Q: What does optB88-vdW give for AlGa3P3N (space group Pmm2) (remark: doubtful: the gap is so narrow that the bands may be crossed or inverted)?
A: The calculated band gap is 0.04 eV.